Simulation summary

| compound | space group | case | theory | remark | result |
|---|---|---|---|---|---|
| InAuCuBi | P3m1 | (11-20) surface, 4.3 Å film | LDA | doubtful: it includes the strain energy of another functional's geometry | surface energy 0.83 J/m² |
| HfNb₂P | Cmcm | Zr dopant on a Hf site, 1-in-6 replacement | r²SCAN+SOC | - | density of states within about 0.4 eV of the Fermi level 0.460 states/eV per atom |
| Ag₃PTe₄ | Pmn2₁ | Br dopant on a Te site (site 3 of 3), 6.25% Br substitution | HSE06 | - | calculated gap between filled and empty levels 0.000 eV |
| Ba₃WO₅Cl₂ | P2₁/m | neutral Cu interstitial, 44 atoms/cell | HSE06 | - | calculated widest gap near the Fermi level 3.455 eV; calculated gap between filled and empty levels 1.499 eV; net spin moment of the cell 1 μB; largest spin moment on one atom 0.407 μB |
| LaInPo₂ | Amm2 | - | PBEsol | - | shear modulus (Hill average) 26.30 GPa; Young's modulus (Hill average) 66.73 GPa; Poisson's ratio (Hill average) 0.269; longitudinal speed of sound in a polycrystal 3.093 km/s; transverse speed of sound in a polycrystal 1.740 km/s; elastic Debye temperature 181.3 K |
| KTlInTiCl6 | R3 | - | vdW-DF | - | volume 30.9 Å³ per atom |
| ordered Ta₀.₆Nb₀.₄C | Immm | neutral vacancy on the C sublattice (site 1 of 3), 50-atom supercell, referenced to the pure elements | r2SCAN | - | defect formation energy 0.60 eV |
| Mg₄Pt₂AgPd₅ | C2/m | - | r2SCAN | - | density of states within about 0.4 eV of the Fermi level 0.393 states/eV per atom; energy of mixing from Mg2PtPd3 and Mg2PtAg3 in the Cmmm structure -9.724 meV/atom |